Computed values

Calculations on a C atom (bonded to 3 H and Al; one of 2 alike) of intact adsorbed AlHMe2 on Ru(0001), with a quarter layer of O in hcp hollows (2×2) (coverage 0.99 per nm²) with RPBE ΔSCF on r2SCAN+rVV10 geometries (remark: not checked against measurements; partly dissociated, with a bond stretched by over 18%; at best metastable, as a reacted form is lower) yield a core-level C 1s binding-energy shift (relative to C bonded to 3 H and Al in gaseous AlHMe2, after adding the adsorbate-free surface's work function) of -1.90 eV.
Calculations on a C atom (in C3H7ClSi; bonded to 2 H and 2 C) of the adsorbed product of the step O-Si(nPr)Cl2* + H → O-Si(nPr)Cl* + HCl (earlier: Si(nPr)Cl3 binds at O-H and loses Cl as HCl) on α-cristobalite SiO2(101) with 4.9 single silanols per nm² (coverage 0.61 per nm²) with HSE06 ΔSCF on r2SCAN+rVV10 geometries (remark: not checked against measurements; the product may have lower forms) yield a core-level C 1s binding-energy shift (relative to C bonded to 2 H and 2 C in gaseous Si(nPr)Cl3) of -0.65 eV.
Calculations on a C atom (bonded to 3 H and N; one of 2 alike) of intact adsorbed SiMe3(NMe2) on HfO2(-111) (monoclinic, hydroxylated, 2.3 terminal OH nm⁻² + 2.3 bridging OH nm⁻²) (areal coverage of 0.76 per square nanometer) with PBEsol ΔSCF on r2SCAN+rVV10 geometries (remark: not checked against measurements) yield a XPS chemical shift of C 1s with respect to C bonded to 3 H and one N in gaseous (dimethylamino)trimethylsilane of -0.73 eV.
Calculations on a C atom (in CO2; bonded to 2 O, and to O of the surface) of reacted CO2 (turned into CHO3 (with OH from the slab, on Al)) on amorphous Al2O3 surface with OH at an areal density of 7.2 nm⁻² (areal coverage of 0.90 per square nanometer) with HSE06 ΔSCF on r2SCAN+rVV10 geometries (remark: not checked against measurements; one small patch, and a learned potential made the glass; the surface is metastable, as it has a lower form; other products may be lower; less sure, as electrons probably drifted into a level that the hole pulls down) yield a ΔE_B(C 1s) relative to C bound to 2 O in CO2(g) of -2.13 eV.
Calculations on a C atom (bonded to 2 H, C and Al; one of 3 alike) of intact adsorbed AlEt3 on Ir(111), with a quarter layer of O in fcc hollows (2×2) (coverage 0.98 per nm²) with PBEsol ΔSCF on r2SCAN+rVV10 geometries (remark: not checked against measurements; at best metastable, as a reacted form is lower) yield a core-level C 1s binding-energy shift (relative to C bonded to 2 H, C and Al in gaseous AlEt3, after adding the adsorbate-free surface's work function) of -1.03 eV.
Calculations on a C atom (bonded to 3 H and Al; one of 2 alike) of intact adsorbed AlHMe2 on Si(100)-(2×1), with one OH and one H on each dimer, and every OH on the same side of the row (coverage 0.85 per nm²) with PBEsol ΔSCF on r2SCAN+rVV10 geometries (remark: not checked against measurements) yield a core-level C 1s binding-energy shift (relative to C bonded to 3 H and Al in gaseous AlHMe2) of -2.36 eV.